Calculated properties

Q: What does vdW-DF-cx give for WMoTe4 [Pm]?
A: The net magnetic moment μ is 0.00 μB per atom.